- epitaxial Ti strained to the in-plane lattice of Pd(110): DFT (PBEsol) (remark: the same calculation in r2SCAN+rVV10 missed its lab check on wetting; a stack has a lower form in a 2×2 cell) ΔE_f (ML 2) per atom vs. unstrained bulk metal 0.33 eV, ΔE_f (ML 3) per atom vs. unstrained bulk metal -0.20 eV
- pseudomorphic Fe on Au(110): r2SCAN+rVV10 (remark: this method missed its lab check on wetting; two layers have merged into one denser, buckled layer; includes a change of the substrate itself; a form with a torn or sheared substrate is lower) ΔE_f (ML 2) per atom vs. unstrained bulk metal 0.79 eV